Calculated properties

| Compound | Space group | System | Theory | Remark | Result |
|---|---|---|---|---|---|
| CrPdAs | Pnma | (010) surface, 5.7 Å film | mBEEF | doubtful: it includes the strain energy of another functional's geometry | E_surf 1.14 J/m^2 |
| Mg2YAg | F-43m | (110)-oriented surface, 5.0 Å film | PBEsol | - | work function 3.58 eV |